Calculated properties

FeN4 (P-1), (110) surface, 5.3 Å film; MVS; DOS near EF (about ±0.2 eV) 0.419 states/eV per atom; spin polarization near the Fermi level -46.22 %; largest on-site spin moment 3.461 μB
orthorhombic Sb2Se3, 2D sheet, 2 layers thick; HSE06@PBE; EA 4.10 eV [lab value: Sb2Se3 (Pnma): electron affinity = 4.15 eV]
Ge3Sc5 (P6_3/mcm), Sb dopant on a Sc site (Sb_Sc) (8-fold site), substitution level 1/20; GGA-PBEsol; energy of substitution 2.02 eV
InLa2Si2 (P4/mbm), Ga dopant on a Si site (Ga_Si), substitution level 1/12; HSE; DOS near EF (about ±0.4 eV) 0.353 states/eV per atom
BaCuFS, (100)-cut slab, thickness ≈ 8 Å, Cl substituted for the outermost F; r²SCAN; VBM depth below vacuum 4.56 eV
C3Si2 (Cm), neutral vacancy on the Si sublattice (V_Si) (site 4 of 4), supercell size: 50 atoms; revTPSS; total magnetic moment per cell 1.955 μB; largest on-site spin moment 0.303 μB
Cd4MgO5 (I4/m), (001) surface plane, 9.2 Å thick film; HSE; surface energy 0.64 J/m²
BiBr6InTl2 (R3), neutral interstitial O atom (O_i), 30-atom cell, μi = μi(pure element); WC (remark: doubtful: it includes the strain energy of another functional's geometry); E_f -0.95 eV